r2SCAN predicts that SrCa3F8 [Pm-3m] has a mean Bader charge (Sr) of 1.71 e, a mean Bader charge (Ca) of 1.70 e and a mean Bader charge (F) of -0.85 e.

r2SCAN gives NiPd₂ [I4/mmm] a mean Bader charge (Ni) of 0.34 e and a mean Bader charge (Pd) of -0.17 e.

r2SCAN predicts that Y₃Fe₂Sn₄ [P1̄] has a mean Bader charge (Y) of 1.58 e, a mean Bader charge (Fe) of -0.20 e and a mean Bader charge (Sn) of -1.09 e.

r2SCAN predicts that YNi3Zn9 [C2/m] has a mean Bader charge (Y) of 1.68 e, a mean Bader charge (Ni) of -0.45 e and a mean Bader charge (Zn) of -0.04 e.

r2SCAN gives Ti6C4P [Cmcm] a mean Bader charge (Ti) of 1.58 e, a mean Bader charge (C) of -1.94 e and a mean Bader charge (P) of -1.73 e.

r2SCAN gives Sc₂RuAl₄Ge₂ [I4/mmm] a mean Bader charge (Sc) of 1.50 e, a mean Bader charge (Ru) of -5.01 e, a mean Bader charge (Al) of 1.56 e and a mean Bader charge (Ge) of -2.10 e.

r2SCAN+rVV10 gives C₁₀H₁₁NO₄ [P1̄] a mean Bader charge (C) of 0.23 e, a mean Bader charge (H) of 0.07 e, a mean Bader charge (O) of -0.84 e and a mean Bader charge (N) of 0.37 e.

r2SCAN gives CoNi₂Zn₄ [I4/mmm] a mean Bader charge (Co) of -0.21 e, a mean Bader charge (Ni) of -0.28 e and a mean Bader charge (Zn) of 0.19 e.

r2SCAN+U+rVV10 gives CrOF [Cmcm] a mean Bader charge (Cr) of 1.93 e, a mean Bader charge (O) of -1.22 e and a mean Bader charge (F) of -0.71 e.

r2SCAN gives HfNiPtAl [F4̄3m] a mean Bader charge (Hf) of 1.75 e, a mean Bader charge (Ni) of -0.81 e, a mean Bader charge (Pt) of -2.52 e and a mean Bader charge (Al) of 1.59 e.

r2SCAN gives LaSc₂Zn₆ [P6/mmm] a mean Bader charge (La) of 1.18 e, a mean Bader charge (Sc) of 1.50 e and a mean Bader charge (Zn) of -0.70 e.

r2SCAN+rVV10 predicts that C₁₆H₁₆Cl₂N₄ [P1̄] has a mean Bader charge (C) of 0.28 e, a mean Bader charge (H) of 0.07 e, a mean Bader charge (N) of -1.25 e and a mean Bader charge (Cl) of -0.25 e.

r2SCAN gives Ce₂OsRhAs₂O₂ [P4̄m2] a mean Bader charge (Ce) of 2.01 e, a mean Bader charge (Os) of -0.34 e, a mean Bader charge (Rh) of -0.33 e, a mean Bader charge (As) of -0.35 e and a mean Bader charge (O) of -1.32 e.

r2SCAN+rVV10 predicts that Sr₁₉In₈N₇ [Fm3̄m] has a mean Bader charge (Sr) of 1.30 e, a mean Bader charge (In) of -1.34 e and a mean Bader charge (N) of -2.01 e.

r2SCAN+rVV10 predicts that Rb₂Pt₂Cd [R3̄m] has a mean Bader charge (Rb) of 0.50 e, a mean Bader charge (Pt) of -0.69 e and a mean Bader charge (Cd) of 0.37 e.

r2SCAN+rVV10 gives HgSnCl₂ [R3̄m] a mean Bader charge (Hg) of 0.02 e, a mean Bader charge (Sn) of 1.32 e and a mean Bader charge (Cl) of -0.67 e.

r2SCAN gives LaIrZn2Al [Imm2] a mean Bader charge (La) of 1.56 e, a mean Bader charge (Ir) of -2.22 e, a mean Bader charge (Zn) of -0.33 e and a mean Bader charge (Al) of 1.32 e.

r2SCAN+rVV10 gives Ba₈Rh₃Se [R3̄m] a mean Bader charge (Ba) of 0.88 e, a mean Bader charge (Rh) of -1.76 e and a mean Bader charge (Se) of -1.45 e.

r2SCAN gives LiLa₂HO₃ [Immm] a mean Bader charge (Li) of 0.87 e, a mean Bader charge (La) of 2.04 e, a mean Bader charge (O) of -1.42 e and a mean Bader charge (H) of -0.68 e.

r2SCAN gives MgAg₆Sn₂ [P4₂/mnm] a mean Bader charge (Mg) of 1.57 e, a mean Bader charge (Ag) of -0.22 e and a mean Bader charge (Sn) of -0.12 e.

r2SCAN gives TaNiRhIr [Pmmm] a mean Bader charge (Ta) of 1.62 e, a mean Bader charge (Ni) of -0.06 e, a mean Bader charge (Rh) of -0.58 e and a mean Bader charge (Ir) of -0.98 e.

r2SCAN+U gives Cs₂PuI₄Cl₂ [C2/m] a mean Bader charge (Cs) of 0.86 e, a mean Bader charge (Pu) of 2.02 e, a mean Bader charge (I) of -0.59 e and a mean Bader charge (Cl) of -0.68 e.

r2SCAN+rVV10 gives LaCuBi₂ [P4/nmm] a mean Bader charge (La) of 1.46 e, a mean Bader charge (Cu) of -0.18 e and a mean Bader charge (Bi) of -0.64 e.

r2SCAN predicts that La₃Ni₂RhSn₃ [P6̄2m] has a mean Bader charge (La) of 1.34 e, a mean Bader charge (Ni) of -0.91 e, a mean Bader charge (Rh) of -1.06 e and a mean Bader charge (Sn) of -0.38 e.